SiO$_{2}$(101) (α-cristobalite, 4.9 NH$_{2}$/nm²), band of the symmetric N-H stretch of weakly hydrogen-bonded NH2 bonded to Si (the lower in wavenumber of 2 such; 4 modes per cell), lateral cell size 1.6 nm² / rev-vdW-DF2 (remark: not checked against measurements; one of several forms of this termination) / integrated IR absorption intensity per cell, polarised along the surface normal 16 km/mol
H-passivated Si(100)-2×1 surface made up of H–Si–Si–H dimers, band of the rock of CH3 bonded to Si (the highest in wavenumber of 3 such; 3 modes per cell) at the reacting site after the step Si-H* + SiMe3Cl → Si-SiMe3* + HCl, lateral cell size 1.2 nm² / PBEsol (remark: not checked against measurements; the product may have lower forms) / integrated IR absorption intensity per cell, polarised along the surface normal 77 km/mol
hydroxylated alpha-Al$_{2}$O$_{3}$ (0001) carrying 15.3 × 10¹⁴ bridging OH/cm², band of the O-Si stretch of SiH3 bonded to O (mixed with the antisymmetric deformation of SiH3 bonded to O; skeletal bend at Al bonded to six O; one mode per cell) at the reacting site after the step O-H* + SiH3(NSi2H6) → O-SiH3* + disilazane, lateral cell size 1.4 nm² / r2SCAN+rVV10 (remark: not checked against measurements; the product may have lower forms) / integrated IR absorption intensity per cell, polarised along the surface normal 61 km/mol
β-Si$_{3}$N$_{4}$(0001) surface terminated with 6.0 NH$_{2}$ and 6.0 NH per nm², band of the Si-N stretch of NH2 bonded to Si (mixed with the motion of the slab's own bonds; rock of NH2 bonded to Si; one mode per cell) at the reacting site after the step N-MoF5* + N2H4 → N-MoF4(NHNH2)* + HF (earlier: MoF6 binds at N-H and loses F as HF; one surface proton had also moved), lateral cell size 1.5 nm² / PBEsol (remark: not checked against measurements; the product may have lower forms; rough, from few k-points) / total in-plane IR intensity per cell (both components added) 120 km/mol
aminated monoclinic HfO2(001), with 3.8 bridging NH2 and 3.8 bridging OH per nm², band of the symmetric N-H stretch of NH2 bonded to two Hf (4 modes per cell), lateral cell size 1.1 nm² / PBEsol (remark: not checked against measurements) / integrated IR absorption intensity per cell, polarised along the surface normal 6.9 km/mol
hydroxylated bixbyite In2O3(111), with 3.4 bridging OH per nm², band of the bend of OH bonded to two In (3 modes per cell), 1.8 nm² cell / rev-vdW-DF2 (remark: not checked against measurements) / integrated IR absorption intensity per cell, polarised along the surface normal 0.4 km/mol
zinc-blende ZnS(110) slab bearing two intact H$_{2}$S, one SH and one H for every three surface Zn atoms, band of the S-H stretch of SH bonded to Zn (mixed with the S-H stretch of SH2 bonded to Zn; the higher in wavenumber of 2 such; one mode per cell), lateral cell size 1.2 nm² / r2SCAN+rVV10 (remark: not checked against measurements) / integrated IR absorption intensity per cell, polarised along the surface normal 0.1 km/mol
Ge(100)-(2×1), with one OH and one H on each dimer, and every OH on the same side of the row, band of the antisymmetric C-H stretch of CH2 bonded to C and N (2 modes per cell) at the reacting site after the step O-H* + Hf(NEtMe)4 → O-Hf(NEtMe)3* + HNEtMe, 1.3 nm² cell / PBEsol (remark: not checked against measurements; the product may have lower forms; rough, from few k-points) / total in-plane IR intensity per cell (both components added) 58 km/mol
hydroxylated monoclinic ZrO2(-111), with 4.5 bridging OH per nm², band of the bend of OH bonded to two Zr (the 2nd highest in wavenumber of 4 such; one mode per cell) at the reacting site after the step O-H* + MoO2Cl2 → O-MoO2Cl* + HCl, 1.3 nm² cell / PBEsol (remark: not checked against measurements; the product may have lower forms; rough, from few k-points) / total in-plane IR intensity per cell (both components added) 230 km/mol
H-passivated Si$_{0.5}$Ge$_{0.5}$(100)-2×1 surface with one H atom per dimer atom, band of the Hf-Si stretch of Si bonded to three Ge and Hf (mixed with the motion of the slab's own bonds; Hf-Cl stretch of Cl bonded to Hf; one mode per cell) at the reacting site after the step Si-H* + HfCl4 → Si-HfCl3* + HCl, lateral cell size 1.2 nm² / rev-vdW-DF2 (remark: not checked against measurements; one random arrangement of the alloy; the product may have lower forms; less sure, as it couples to atoms that were held) / integrated IR absorption intensity per cell, polarised along the surface normal 5.4 km/mol
clean AlAs(110), band of the bend of AsH bonded to Al and C (mixed with the skeletal bend at C bonded to As and three C; the lower in wavenumber of 2 such; one mode per cell) at the reacting site after the step AsH2C(CH3)3(g) → AsHC(CH3)3* + H* (at two bonded surface atoms (bare Al and bare As)), lateral cell size 1.4 nm² / r2SCAN+rVV10 (remark: not checked against measurements; the product may have lower forms) / integrated IR absorption intensity per cell, polarised along the surface normal 1.2 km/mol